Formula & Symmetry & System & Theory & Remark & Result \\
\hline
ZnInGaO4 & R3m & Nb on Ga's site, ordered model, charge +2, no free-carrier scattering, 1e20 defects/cm³ & HSE06 (partly with r2SCAN force constants) + T-matrix and Boltzmann transport & the same calculation in r2SCAN missed its lab check on dopants that give free carriers; the defect's scattering is probably a little low; the real, disordered material conducts heat much less well & c-axis lattice thermal conductivity κ_L at 300 K 16.6 W/(m K) \\
4H-CSi & - & interstitial titanium atom, 4H stacking, charge +2, 2 unpaired electrons, free carriers not scattering phonons, mean over directions & PBEsol (partly with r2SCAN force constants) + T-matrix and Boltzmann transport & the same calculation in r2SCAN missed its lab check on dopants that give free carriers; the defect's scattering is probably a little low; leaves out scattering by the defect's spin or reorientation; from a small supercell, whose images affect the defect strongly; the force constants are rough & 300 K lattice thermal conductivity at a defect density of 1E17 cm-3 424 W/(m K); k_L (300 K, defect conc. 1e18 cm⁻³) 417 W/(m K); lattice thermal conductivity κ_l (300 K, 1e19 defects/cm³) 361 W/(m K); κ_L at 300 K with 1 × 10²⁰ defects/cm³ 204 W/(m K); lattice thermal conductivity (LTC) with 1 × 10^21 defects/cm^3 at T = 300 K 82.9 W/(m K) \\